Calculated properties

[r²SCAN] amorphous InGaZnO4 of low density (5.53 g/cm³), Zn atom (bonded to 5 O; 3.82 Å from the defect) at an O vacancy (charge 0; the missing O was bonded to 2 In and 1 Ga; nearest metals In at 1.5 Å, Ga at 1.7 Å, In at 2.5 Å, Zn at 3.2 Å and In at 3.5 Å) (remark: such values missed their lab check; a learned potential made the glass): C_Q (e²qQ/h) of ⁶⁷Zn = 22.5 MHz, electric-field-gradient (EFG) asymmetry η = 0.35